First-principles data

SiC (space group #44) by r2SCAN+rVV10 -> formation energy 0.8 eV/atom [expt.: SiC (phase not stated): formation enthalpy = -66.2 kJ/mol, or -0.343 eV/atom (298 K)]